Computed values

r²SCAN gives tetragonal Pd5ZrSb (P4/mmm) an intraband plasma frequency of 2.46 eV, an rms electron group velocity at E_F of 3.74 ×10⁵ m/s, an electrical resistivity times electron MFP of 33.5 ×10⁻¹⁶ Ω m², a lowest plasma frequency ω_p of 2.06 eV, a maximum plasma frequency of 2.63 eV and a product of bulk resistivity and mean free path (ρ_0λ) along the optimal axis of 27.2 ×10⁻¹⁶ Ω m².